First-principles data

| Crystal | Symmetry | Case | Theory | Remark | Result |
|---|---|---|---|---|---|
| Os2Al3 | I4/mmm | free-standing 0.63 nm diameter [110] nanowire, 10 atoms per repeat, as Al6Os4, 300 K, current along the wire | PBEsol on rescaled r2SCAN geometries | not checked against measurements; functionals differ widely on its moments | conductance in the ballistic limit (Fermi energy shifted by -0.2 eV) 2.93 G₀; conductance in the ballistic limit (Fermi energy shifted by -0.1 eV) 3.00 G₀; conductance in the ballistic limit (Fermi energy shifted by +0.1 eV) 3.80 G₀; conductance in the ballistic limit (Fermi energy shifted by +0.2 eV) 3.69 G₀ |
| WCl5 adsorbed on bare C54-TiSi2(001) | - | coverage 0.64 per nm², intact | optB88-vdW | the thin slab distorts; the surface is metastable, as it has a lower form; at best metastable, as a reacted form is lower in r2SCAN+rVV10 | shortest Cl-Ti bond length between adsorbate and surface 2.36 Å |
| aqueous oxidation of the Si-Si bond of Si(OH)3-SiH2BH3⁻ (a cluster model of boron-doped silicon) by peracetic acid | - | 3 further explicit waters, etchant at 1 mol/L, multistep oxidation | B3LYP-D4/C-PCM | this method missed its lab check | increase in Gibbs energy at 25 °C across the pair of points setting the barrier in ωB97M-V 85.7 kJ mol⁻¹ |
| bimolecular gas-phase addition step HCOOH + MoO2Br2 → MoO(HCOO)(OH)Br2 | - | - | CCSD(T)//ωB97X-D3(BJ) | not checked against measurements | enthalpy of reaction at 298 K 15.1 kJ mol⁻¹ |
| iridium monosilicide | Pnma | one S atom captured by the Si monovacancy | RPBE on rescaled r2SCAN geometries | not checked against measurements | log10 of the vacancy-to-host-atom ratio at which half of the sulfur is trapped at 100 °C -56.6; log10 of the vacancy-to-host-atom ratio at which half of the sulfur is trapped at 400 °C -31.8; log10 of the vacancy-to-host-atom ratio at which half of the sulfur is trapped at 800 °C -20.3 |
| clean α-Al2O3(1-102) surface | - | etch step (*Cl)2(*O)2AlCl → the surface without it + AlCl3(g) (AlCl3 leaving; once the site has reacted with 3 HCl), 1.22 nm² cell | r2SCAN+rVV10 | - | vacuum-referenced highest occupied eigenvalue of the slab prior to the step -7.32 eV; position of the slab's lowest empty level prior to reaction, with the vacuum level set to zero -2.49 eV |
| an intermediate of the gas-phase protolysis PtHF5 + H2 → PtH2F4 + HF | - | triplet, whose only reacting bonds are the old Pt-F and the new H-F | ωB97M-V//ωB97X-D3(BJ) | not checked against measurements; a species has a lower, rearranged form; strong spin-orbit coupling is left out | H(298 K) − ΣH(free reactants, 298 K) -150.1 kJ mol⁻¹ |
| 2H-MoTe2 (P63/mmc) with V on 4.17% of the Mo sites (5.4×10²⁰ cm⁻³) | - | bulk layered crystal, periodic array of neutral dopants, at the undoped r2SCAN+rVV10 lattice, no spin-orbit coupling | r2SCAN on r2SCAN+rVV10 geometries | not checked against measurements | number of free holes contributed by each dopant atom 1 |